Simulation summary

Calculations on an O atom (bonded to 1 In, 1 Ga and 1 Zn at 1.83 to 2.07 Å) in low-density a-InGaZnO$_{4}$ model with ρ = 5.53 g·cm⁻³ (quenched, defect-free, sample ID 8) with r2SCAN (remark: such values missed their lab check; a learned potential made the glass) yield a ¹⁷O NMR quadrupolar coupling parameter C_Q of 5.12 MHz and a η (EFG) of 0.70.